Compound, Space group, Method, Cell volume per atom [Å^3/atom]
monoclinic InSe, C2/m, PBE+D3(BJ), 25.7
InSc5N6, P-6m2, MACE-MPA-0 (machine-learned potential), 13.6